compound & space group & system & theory & remark & result \\
\hline
Rh-Ni-Cu compound Rh2NiCu5 & C2/m & - & r2SCAN & - & density of states within about 0.2 eV of the Fermi level 0.640 states/eV per atom; spin polarisation near the Fermi level -28.60 %; largest spin moment on one atom 0.529 μB \\
barium aluminum niobium oxide BaAl2NbO6 & I-42m & under an applied pressure of 4 GPa & revTPSS & - & density of states within about 0.2 eV of the Fermi level 0.497 states/eV per atom \\
FeRh2Al4 & I4/mmm & - & WC & - & density of states within about 0.2 eV of the Fermi level 0.404 states/eV per atom \\
FeRh3 & P63/mmc & on the lattice of NbRh3 & TM & - & density of states within about 0.2 eV of the Fermi level 1.349 states/eV per atom; spin polarisation near the Fermi level 11.56 %; largest spin moment on one atom 3.186 μB \\
Ti6ZnSn & P4/mmm & - & r2SCAN & - & density of states within about 0.2 eV of the Fermi level 1.018 states/eV per atom \\
Ti-Cu-Ni compound Ti4CuNi & P4/mmm & under an applied pressure of 4 GPa & PBEsol & - & density of states within about 0.2 eV of the Fermi level 0.601 states/eV per atom \\
Cu3Al & P63/mmc & - & vdW-DF-cx & - & density of states within about 0.2 eV of the Fermi level 0.310 states/eV per atom \\
Pd-Au-Ni-Sn compound Pd4AuNiSn4 & Pm & - & r2SCAN & doubtful & density of states within about 0.2 eV of the Fermi level 0.420 states/eV per atom \\
Ca-La-Zn compound CaLa2Zn6 & P6/mmm & +1.5% uniaxial deformation along [0001], cell otherwise fixed & mBEEF & - & density of states within about 0.2 eV of the Fermi level 0.777 states/eV per atom \\
Ti-Ta-Co compound TiTaCo & Fmmm & (010)-plane biaxial strain: +4.5%, cell clamped out of plane & r2SCAN & - & density of states within about 0.2 eV of the Fermi level 1.194 states/eV per atom; energy relative to the unstrained cell 72.10 meV/atom; mean in-plane stress, positive in tension 15.68 GPa \\
Ru-Pd-Ni compound Ru4Pd4Ni & I4/mmm & +2% [001] uniaxial strain & AM05 & - & density of states within about 0.2 eV of the Fermi level 1.513 states/eV per atom \\
Mg-Cu compound MgCu5 & P-62m & - & PBEsol & - & density of states within about 0.2 eV of the Fermi level 0.296 states/eV per atom \\
L12 Ir3Sc & Pm-3m & under an applied pressure of 2 GPa & SCAN & - & density of states within about 0.2 eV of the Fermi level 0.977 states/eV per atom; mean Fermi velocity 4.154 10⁵ m/s \\
hafnium zirconium nitride HfZr2N & Immm & (001)-plane biaxial strain: +1.5%, cell clamped out of plane & PBEsol & - & density of states within about 0.2 eV of the Fermi level 0.577 states/eV per atom; mean Fermi velocity 3.636 10⁵ m/s; energy relative to the unstrained cell 8.829 meV/atom; mean in-plane stress, positive in tension 5.376 GPa \\
ZrPt6Ag & P4/mmm & +2.4% biaxial strain in the (001) plane & HSE06 & - & density of states within about 0.2 eV of the Fermi level 0.646 states/eV per atom \\
CmS2 & Fm-3m & - & HSE06 & - & density of states within about 0.2 eV of the Fermi level 0.265 states/eV per atom; spin polarisation near the Fermi level 99.10 %; largest spin moment on one atom 6.652 μB \\
Ti-Ag-Al compound TiAg2Al & P4/mmm & - & HSE06 & - & density of states within about 0.2 eV of the Fermi level 0.386 states/eV per atom; shear modulus (Hill average) 42.27 GPa; Young's modulus (Hill average) 111.8 GPa; elastic constant C11 167.9 GPa; elastic constant C13 95.36 GPa; elastic constant C33 111.3 GPa \\
La-Zn-Al compound LaZnAl & P63mc & using the LaZnIn cell parameters & HSE06 & - & density of states within about 0.2 eV of the Fermi level 0.104 states/eV per atom \\
strontium lanthanum tungsten oxide Sr2LaWO6 & C2/m & -0.5% biaxial strain parallel to (001) & AM05 & - & density of states within about 0.2 eV of the Fermi level 0.411 states/eV per atom \\
PbSnZnSe3 & I4mm & - & HSEsol & - & density of states within about 0.2 eV of the Fermi level 0.072 states/eV per atom \\
Mg2SnHg2S5 & R3m & at 12 GPa & HSE06 & - & density of states within about 0.2 eV of the Fermi level 0.117 states/eV per atom \\
niobium tin selenide NbSn2Se6 & C2/m & - & r2SCAN+D3(BJ) & - & density of states within about 0.2 eV of the Fermi level 0.203 states/eV per atom \\
manganese sulfide Mn2S3 & R-3c & under an applied pressure of 3 GPa & LDA & - & density of states within about 0.2 eV of the Fermi level 0.677 states/eV per atom; largest spin moment on one atom 1.849 μB \\
SnHfS2Se2 & Cm & - & r2SCAN+rVV10 & - & density of states within about 0.2 eV of the Fermi level 0.088 states/eV per atom; shear modulus (Hill average) 19.38 GPa; Young's modulus (Hill average) 48.61 GPa; Poisson's ratio (Hill average) 0.254 \\